Calculated properties

r²SCAN gives V4Ge2C (space group Pbam) a V–C nearest-neighbor distance of 2.01 Å and a V–Ge nearest-neighbor distance of 2.51 Å.

r²SCAN gives PbEr2S4 (space group Pnma) a 11 component of the elastic stiffness tensor in Voigt notation of 100 GPa, a 12 component of the elastic stiffness tensor in Voigt notation of 31.5 GPa, a 13 component of the elastic stiffness tensor in Voigt notation of 29.7 GPa, a 22 component of the elastic stiffness tensor in Voigt notation of 125 GPa, a 23 component of the elastic stiffness tensor in Voigt notation of 41.2 GPa and a 33 component of the elastic stiffness tensor in Voigt notation of 112 GPa.

r²SCAN predicts that ZrHfSc2P4 (space group P2/m) has a bulk modulus of 123 GPa.

r²SCAN gives Cu2P (space group Fm-3m) an interband ε_2 at 3 eV of 1.8 and an interband ε_2 at 5 eV of 9.5.

r²SCAN+U gives Hf2Fe2Ca3SiO12 (space group I41/acd) an effective electron mass in the c direction of 18 m_e.

HSE06 predicts that C15H13Cl3EuN3O (space group P-1) has a calculated minimum vertical gap between the valence and conduction bands of 1.78 eV.

HSE06 predicts that CsNiBr3 (space group P63/mmc) has a calculated energy band gap of 3.68 eV.

r²SCAN+SOC predicts that C22H18 (space group P-1) has a valence-band spin splitting Δ_v of 0.00 meV, a linear spin-splitting coefficient for holes of 0.00 eV Å, an energy separation of the spin-split conduction bands of 0.00 meV and a spin-splitting coefficient α_CB of 0.00 eV Å.

r²SCAN predicts that Sn8PdSr2 (space group P4/mmm) has a reflectance at 450 nm of 73 %, a reflectance at 550 nm of 78 %, a reflectance at 633 nm of 77 % and a reflectance at 650 nm of 78 %.

r²SCAN gives Al2Au4AgMg (space group R-3m) an aluminum electric field gradient (V_zz) of 0.14 ×10²¹ V/m², an asymmetry parameter of the electric field gradient at Al of 0.00, an Al quadrupolar coupling magnitude of 0.480 MHz and a highest Al NQR frequency of 0.144 MHz.

r²SCAN+U predicts that Nb3FeBi6O18 (space group P1) has a 4d-projected electron count per Nb site in the occupied bands of 2.5, a VBM-referenced center of mass of the occupied Nb 4d partial DOS of -3.90 eV, a 2p-projected electron count per O site in the occupied bands of 4.9 and a VBM-referenced center of mass of the occupied O 2p partial DOS of -2.53 eV.

r²SCAN gives ZnRh6Mg (space group C2/m) a volume of 13.9 Å^3/atom.

r²SCAN predicts that Ti2C (space group Pnma) (remark: metallic, and in good metals electrons carry most of the heat) has a B/G ratio of 1.79, a longitudinal wave velocity of 8.06 km s⁻¹, a speed of sound (transverse waves) of 4.56 km s⁻¹, an average sound speed v_avg of 5.07 km s⁻¹, a Debye temp. of 638 K and a theoretical minimum κ_L of 1.7 W/(m K).

r²SCAN gives RhTl3O6 (space group R-3) a mean atoms-in-molecules (AIM) basin volume for Tl of 17.4 Å3, a mean atoms-in-molecules (AIM) basin volume for Rh of 11.6 Å3 and a mean atoms-in-molecules (AIM) basin volume for O of 12.6 Å3.

r²SCAN gives GaAu2Mg7 (space group P3m1) an interband ε_2 at 0.5 eV of 90, an interband ε_2 at 0.75 eV of 55, an interband ε_2 at 1 eV of 35, an interband ε_2 at 1.25 eV of 19, an interband ε_2 at 1.5 eV of 14 and an interband ε_2 at 2 eV of 27.

r²SCAN predicts that AlCuLu (space group P-62m) has a bulk modulus of 98 GPa.

r²SCAN+rVV10 shifted to the HSE06 gap predicts that C19H13N3 (space group P-1) has a static index of refraction (electronic only) of 1.95, an ε_∞ of 3.79, a n(589 nm) of 2.06, a long-wavelength birefringence of 0.701, a refractive-index anisotropy at 589 nm of 0.891 and a direct absorption onset at α = 1 μm⁻¹ of 3.68 eV.

r²SCAN predicts that SnAu2SrGe (space group P4/nmm) has an interband ε_2 at 3 eV of 13 and an interband ε_2 at 5 eV of 6.0.

r²SCAN gives RhLa2SrO6 (space group P21/c) a 44 component of the elastic stiffness tensor in Voigt notation of 49.0 GPa, a 55 component of the elastic stiffness tensor in Voigt notation of 35.1 GPa, a 66 component of the elastic stiffness tensor in Voigt notation of 70.4 GPa, a 15 component of the elastic stiffness tensor in Voigt notation of -0.2 GPa, a 25 component of the elastic stiffness tensor in Voigt notation of -21.3 GPa and a 35 component of the elastic stiffness tensor in Voigt notation of 11.5 GPa.

r²SCAN predicts that AgPt2Pd3 (space group P4/mmm) has an unscreened Drude plasma energy of 5.87 eV, a minimum unscreened ħω_p over polarizations of 4.88 eV, a localized surface plasmon resonance quality factor −ε_1/ε_2 at 633 nm of 0.85, a total solar absorptance of an opaque surface of 25 %, a visible transmittance T_vis at a film thickness of 10 nm of 22 % and a hyperbolic bandwidth of 0.00 eV.

r²SCAN gives Ga3LiK2F12 (space group R-3m) an E above hull of 27 meV per atom, a cohesive energy of 4.24 eV per atom and a ρ_calc of 3.38 g/cm³.

r²SCAN+U gives VH2P3O10 (space group P21/c) a DOS effective mass m_d* of the conduction band of 15 m_e, an effective density of states in the conduction band at 300 K of 1.5e+21 cm^-3, an energy of the next same-spin conduction band above the lowest conduction band of 0.00 eV, an energy of the opposite-spin conduction band minimum above the CBM of 1.28 eV, a hole mass of 16 m_e and a DOS effective mass m*_DOS (holes) of 8.3 m_e.

r²SCAN+rVV10 predicts that WTe2 (space group P-6m2) (remark: elastically unstable) has a 11 component of the elastic stiffness tensor in Voigt notation of 126 GPa, a 12 component of the elastic stiffness tensor in Voigt notation of 22.5 GPa, a 13 component of the elastic stiffness tensor in Voigt notation of 5.0 GPa, a 33 component of the elastic stiffness tensor in Voigt notation of 31.9 GPa and a 44 component of the elastic stiffness tensor in Voigt notation of -7.0 GPa.

r²SCAN predicts that Ga4InBa2Ge3 (space group P-4m2) has an average QTAIM charge of Ba of 1.26 e, an average QTAIM charge of In of -0.15 e, an average QTAIM charge of Ga of -0.10 e and an average QTAIM charge of Ge of -0.65 e.

r²SCAN predicts that CaLa3Ir8 (space group R3m) has a bulk modulus of 184 GPa.

r²SCAN predicts that Cu3Pt4Mg2 (space group C2/m) has a plasma energy ħω_p of 5.22 eV, a r.m.s. Fermi speed of 6.96 ×10⁵ m/s, a ρ_0λ product of 13.4 ×10⁻¹⁶ Ω m², a minimum plasma frequency of 4.91 eV, a plasma frequency along the direction where it is highest of 5.74 eV and a product of bulk resistivity and mean free path (ρ_0λ) along the optimal axis of 11.6 ×10⁻¹⁶ Ω m².

r²SCAN gives AlSc3Ag3Se8 (space group R-3m) an unscreened Drude plasma energy of 2.32 eV, a minimum unscreened ħω_p over polarizations of 2.25 eV, an energy of the lowest plasmon mode of 16.49 eV, a total solar absorptance of an opaque surface of 73 %, a visible transmittance T_vis at a film thickness of 10 nm of 61 % and a hyperbolic bandwidth of 0.00 eV.

r²SCAN+rVV10 shifted to the HSE06 gap gives CaFe(NO)(CN)5·4H2O (space group P-1) a direct absorption onset at α = 1 μm⁻¹ of 4.15 eV, a calculated absorption threshold measured from the band-gap energy of 0.02 eV, a direct absorption onset at α = 10 μm⁻¹ of 4.83 eV, a linear absorption coefficient (direct transitions, 589 nm) of 0.00 per μm and a limiting efficiency of a 0.5-micrometre-thick solar cell based on the direct absorption spectrum of 0.0 %.

r²SCAN gives HfTlCsF6 (space group P312) a DOS effective mass m_d* of the conduction band of 1.7 m_e, an effective density of states in the conduction band at 300 K of 5.8e+19 cm^-3, an energy separation between the two lowest conduction bands of 1.52 eV, a hole mass of 9.5 m_e, a DOS effective mass m*_DOS (holes) of 12 m_e and an effective density of states at the valence band edge at 300 K of 1.1e+21 cm^-3.

r²SCAN gives AlGaCu2Sr (space group P4/nmm) a strontium electric field gradient (V_zz) of 0.94 ×10²¹ V/m², an asymmetry parameter of the electric field gradient at Sr of 0.00, a Sr quadrupolar coupling magnitude of 6.91 MHz, a highest Sr NQR frequency of 1.15 MHz, a gallium electric field gradient (V_zz) of -3.73 ×10²¹ V/m² and an asymmetry parameter of the electric field gradient at Ga of 0.00.

r²SCAN+SOC predicts that GaNiFe6N2 (space group Fm-3m) has an orbital moment of Fe for a-axis magnetisation of 0.056 μ_B, an orbital moment of Ni for a-axis magnetisation of 0.085 μ_B and an orbital moment of N for a-axis magnetisation of 0.003 μ_B.

r²SCAN gives AgLaCaGe (space group F-43m) a Ca 3d projected DOS at the Fermi level (states/eV per Ca atom) of 0.19, a La 5d projected DOS at the Fermi level (states/eV per La atom) of 0.53, a La 4f projected DOS at the Fermi level (states/eV per La atom) of 0.10, an Ag 4d projected DOS at the Fermi level (states/eV per Ag atom) of 0.018, a Ge 4s projected DOS at the Fermi level (states/eV per Ge atom) of 0.028 and a Ge 4p projected DOS at the Fermi level (states/eV per Ge atom) of 0.15.